Simulation summary

NaMgZnAlTe$_{4}$ (space group Pc, no. 7), (010) surface plane; r²SCAN; ionization potential: 5.39 eV